At the vdW-DF2 level, the (101) facet of Co-Pd-Ni compound Co3PdNi2 in P4/mmm, no. 123 (4.9 Å film) shows a net magnetic moment of 1.20 μB/atom.
At the PBEsol+SOC level, the strontium titanium ruthenium oxide Sr2TiRuO6 in Fm-3m, no. 225 shows a net magnetic moment of 0.19 μB/atom.
According to DFT (PBEsol), a (110)-oriented film of Er-Pd-Sn compound ErPd2Sn (about 9 Å thick, with Y for the outermost Er) (remark: doubtful) has a net magnetic moment of 0.33 μB/atom.
According to EV93, CoAs2O6 in P-31m, no. 162 (remark: not the ground state) has a net magnetic moment of 0.33 μB/atom.
According to r2SCAN meta-GGA, the (100) facet of KNaSmTaO5 in P4/nmm, no. 129 (11.3 Å film) has a net magnetic moment of 0.56 μB/atom.
According to MS-PBEl, KReF6 in R-3m has a net magnetic moment of 0.25 μB/atom.
At the r2SCAN meta-GGA level, a (100)-oriented film of Co-Ga compound Co3Ga (about 7 Å thick, with Al for the outermost Ga) shows a net magnetic moment of 1.26 μB/atom.
At the r2SCAN meta-GGA level, the calcium iron oxide CaFe3O4 in Pm-3m, no. 221 shows a net magnetic moment of 1.50 μB/atom.
At the PBEsol+SOC level, the Hf-V compound HfV in Pm-3m, no. 221 shows a net magnetic moment of 1.17 μB/atom.
According to BLYP, the (11-20) facet of Ir-Co-Ni compound IrCo4Ni3 in P3m1, no. 156 (3.8 Å film) has a net magnetic moment of 1.17 μB/atom.
At the DFT-LDA level, hexagonal UPt3 shows a net magnetic moment of 0.25 μB/atom.
At the DFT (PBEsol) level, RuCo2Ga4 in I4/mmm shows a net magnetic moment of 0.06 μB/atom.
At the HSE06 hybrid DFT level, the (001) facet of Fe-Co-Ni compound FeCo4Ni8 in C2/m, no. 12 (10.1 Å film) (remark: doubtful: the cells may be in different spin or electronic states, so their differences needn't come from the stated change) shows a net magnetic moment of 1.33 μB/atom.
According to DFT (PBEsol), a (001)-oriented film of Mn-Zn compound Mn2Zn5 (about 10 Å thick ({11-23} on the underlying hexagonal axes), with Fe for the outermost Mn) has a net magnetic moment of 0.77 μB/atom.
At the DFT (PBEsol) level, the (11-20) surface of FeCo4Ni3 in R3m (4.9 Å film) shows a net magnetic moment of 1.50 μB/atom.
According to DFT (PBEsol), the thallium vanadium fluoride Tl2VF6 in Fm-3m, no. 225 has a net magnetic moment of 0.11 μB/atom.